DFT results

formula & case & theory & remark & result \\
\hline
pristine copper (111) substrate & surface Cu atom (bonded to 9 Cu, and to Si of the adsorbate; 0.1 Å above the adsorbate-free surface's top heavy atom; one of 3 alike) beside the adsorbed product of the step SiHMe3 → SiMe3* + H*, coverage 1.14 per nm² & PBEsol ΔSCF on r²SCAN+rVV10 geometries & its lab check passed, but had no case like this; the product may have lower forms & EB(Cu 2p3/2) (EF = 0, calibrated to one experimental line) 932.73 eV; Cu 2p3/2 chemical shift referenced to the substrate's own Cu 2p3/2 line -0.08 eV \\
bare Cu2O(111) & surface Cu atom (bonded to O, and to O of the adsorbate; 0.6 Å below the adsorbate-free surface's top heavy atom) beside reacted CF3COOH (split into C2F3O2 (on Cu) and H (on O)), coverage 0.81 per nm² & PBEsol ΔSCF on r²SCAN+rVV10 geometries & its lab check passed, but had no case like this; another termination may be more stable; the surface is metastable, as it has a lower form; includes a rearrangement of the slab; its calibration, in a metal, may not carry over; other products may be lower; less sure for a transition metal in a compound & binding energy Eb of the copper 2p3/2 level with respect to the vacuum level of the surface without adsorbates (calibrated to one measured line) 937.60 eV \\